DFT results

crystal, space group, theory, result
rhombohedral Ru4Ti3Si(12-38), "R-3m, No. 166", DFT-r2SCAN, E_surf 3.01 J m⁻²
Ca2Pd2Ga, C2/c, r2SCAN+rVV10, E_f -0.79 eV atom⁻¹
monoclinic In2Nb5, "C2/m, No. 12", DFT-r2SCAN, average volume per atom 19.0 Å3/atom
Ba4GeSiS8, Pmc21, r2SCAN+rVV10, average volume per atom 26.4 Å3/atom